According to SevenNet-l3i5+D3(BJ) (machine-learned potential), MgAg2SnSe4 (I-42m) (+1% biaxial strain in the (100) plane) has an average volume per atom of 27.3 A^3/atom. According to HSE, Cd3Pt4Hg (I4/mmm) has an elastic constant C33 of 209.7 GPa, an elastic constant C44 of 70.59 GPa, a ν_H of 0.338, a longitudinal sound velocity v_l (polycrystalline) of 3.798 km/s, a S-wave velocity of the polycrystalline material of 1.877 km/s and a Debye temperature derived from elastic moduli of 243.2 K.